Hf2ZrO6 [P-3m1] by PBEsol -> formation energy -3.51 eV/atom